Calculated properties

Compound, Symmetry, Method, G-modulus [GPa], Young's modulus E [GPa]
beta-La2WO6, P212121, r2SCAN, 47, 126
Cr3 Ir7, #38, r2SCAN, 176, 437
Ge4 La3 Ni4, #71, r2SCAN, 34, 92
orthorhombic CaHfO3, Pnma, r2SCAN, 101, 253
Ge2 Sb2 Ti5, #64, r2SCAN, 51, 133
H2 La2 Pb1, #139, r2SCAN, 27, 69
Ag2 Ge1 Te4 Zn1, #82, r2SCAN, 17, 45
As1 Co2 La1 N1, #63, r2SCAN, 75, 192
In5 Ir1 Tb1, #123, r2SCAN, 40.2, 104
Ge1 Mg1 Na2 Te4, #82, r2SCAN, 5, 13
P1 Ta1 Zr1, #62, r2SCAN+rVV10, 112, 283
Ni3Rh4, I4/mmm, r2SCAN, 116, 296
As1 Mn1 O4, #14, r2SCAN+U, 46, 114
YV6Sn6, P6/mmm, r2SCAN, 88, 216
H4 Li3 Rh1, #63, r2SCAN, 26, 65
Ni1 P2 Y1, #62, r2SCAN, 52, 134